formula, space group, case, method, result
(001) intermetallic Co2BeZn surface, "P4/mmm, tetragonal", slab: large, r²SCAN, H adsorption energy (r2SCAN) -0.68 eV
(001) intermetallic HfPbBi surface, "Fddd, orthorhombic", slab: large, r²SCAN, H adsorption energy (r2SCAN) -0.71 eV; N adsorption energy (r2SCAN) -1.58 eV; r²SCAN adsorption energy difference ΔE_H* − ΔE_N* 0.87 eV
(114) intermetallic MgPd2Ga surface, "I4/mmm, tetragonal", slab: large, r²SCAN, H adsorption energy (r2SCAN) -0.40 eV; energy of adsorption of CO (r²SCAN meta-GGA) -0.84 eV; difference in adsorption energy (H minus CO) at the r2SCAN level 0.44 eV
chromium rhodium telluride CrRh2Te4, "C2/m, monoclinic", "(20-1) slab, slab: large", r²SCAN, H adsorption energy (r2SCAN) -0.13 eV
(110) intermetallic CoNi3Ga4 surface, "Im-3m, cubic", slab: large, r²SCAN, H adsorption energy (r2SCAN) -0.25 eV; S adsorption energy (r2SCAN) -1.25 eV; r²SCAN adsorption energy difference ΔE_H* − ΔE_S* 1.00 eV
Ta18Ru7, I4/mmm, "(001) surface, slab: large", r²SCAN, H adsorption energy (r2SCAN) -0.40 eV
(001) intermetallic Ir4Hg2Al3 surface, "I4/mmm, tetragonal", slab: large, r²SCAN, H adsorption energy (r2SCAN) 0.32 eV; O adsorption energy (r2SCAN) 1.81 eV; r²SCAN adsorption energy difference ΔE_H* − ΔE_O* -1.49 eV
(001) Ni8Cu3Ga4Sn2Ge2 surface, "P1, triclinic", -, r²SCAN, H adsorption energy (r2SCAN) -0.41 eV; energy of adsorption of CH3 (r²SCAN meta-GGA) 0.82 eV; difference in adsorption energy (H minus CH3) at the r2SCAN level -1.23 eV
(101) intermetallic YNiSn surface, "Pnma, orthorhombic", -, r²SCAN, H adsorption energy (r2SCAN) -0.99 eV; energy of adsorption of NH2 (r²SCAN meta-GGA) -1.34 eV; difference in adsorption energy (H minus NH2) at the r2SCAN level 0.35 eV
MgTi2N3, Immm, "(001) surface, slab: large", r²SCAN, H adsorption energy (r2SCAN) 0.35 eV
(001) NiPd3AuHgAl3 surface, "Amm2, orthorhombic", slab: large, r²SCAN, H adsorption energy (r2SCAN) 0.27 eV; O adsorption energy (r2SCAN) 2.32 eV; r²SCAN adsorption energy difference ΔE_H* − ΔE_O* -2.04 eV
(001) ordered PtIn0.5Ga0.5 surface, "Pmmn, orthorhombic", slab: large, r²SCAN, H adsorption energy (r2SCAN) -0.20 eV; S adsorption energy (r2SCAN) -0.22 eV; r²SCAN adsorption energy difference ΔE_H* − ΔE_S* 0.02 eV
Ba2LaV2O7, I4/mmm, "(001) surface, slab: large", r²SCAN, H adsorption energy (r2SCAN) 0.32 eV
(110) intermetallic Pd3Pb3Bi4 surface, "I-43d, cubic", slab: large, r²SCAN, H adsorption energy (r2SCAN) 0.13 eV; energy of adsorption of CO (r²SCAN meta-GGA) -0.77 eV; difference in adsorption energy (H minus CO) at the r2SCAN level 0.90 eV
intermetallic Cu4ZnAl, "Amm2, orthorhombic", slab: large, r²SCAN, H adsorption energy (r2SCAN) -0.19 eV; energy of adsorption of CH3 (r²SCAN meta-GGA) 0.75 eV
nickel oxide Ni10O9, "R-3m, rhombohedral", "(0001) slab, slab: large", r²SCAN, H adsorption energy (r2SCAN) -0.96 eV; S adsorption energy (r2SCAN) -2.64 eV; r²SCAN adsorption energy difference ΔE_H* − ΔE_S* 1.67 eV
titanium niobium oxide TiNb3O4, "Pm-3n, cubic", "(100) slab, slab: large", r²SCAN, H adsorption energy (r2SCAN) -0.52 eV
Co2Ir, P-3m1, (0001) surface, r²SCAN, H adsorption energy (r2SCAN) -0.28 eV; S adsorption energy (r2SCAN) -1.39 eV; r²SCAN adsorption energy difference ΔE_H* − ΔE_S* 1.11 eV
(0001) ordered NiGe0.5Si1.5 surface, "R-3m, rhombohedral", slab: large, r²SCAN, H adsorption energy (r2SCAN) -0.01 eV; energy of adsorption of CO (r²SCAN meta-GGA) -0.25 eV; difference in adsorption energy (H minus CO) at the r2SCAN level 0.24 eV
(10-10) CaCu5-type YCu5 surface, "P6/mmm, hexagonal", slab: large, r²SCAN, H adsorption energy (r2SCAN) -0.88 eV; S adsorption energy (r2SCAN) -3.23 eV; r²SCAN adsorption energy difference ΔE_H* − ΔE_S* 2.35 eV
ScTiN2, P4/nmm, "(110) surface, slab: large", r²SCAN, H adsorption energy (r2SCAN) 0.17 eV
Mo3OS3, R-3, (10-11) surface, r²SCAN, H adsorption energy (r2SCAN) -0.65 eV
(001) intermetallic Fe5Co2Al surface, "Pmma, orthorhombic", slab: large, r²SCAN, H adsorption energy (r2SCAN) -0.12 eV; N adsorption energy (r2SCAN) -1.20 eV; r²SCAN adsorption energy difference ΔE_H* − ΔE_N* 1.08 eV
(10-10) intermetallic Ni9Zn2Al7 surface, "P-31m, trigonal", slab: large, r²SCAN, H adsorption energy (r2SCAN) -0.54 eV; energy of adsorption of CH3 (r²SCAN meta-GGA) 0.62 eV; difference in adsorption energy (H minus CH3) at the r2SCAN level -1.16 eV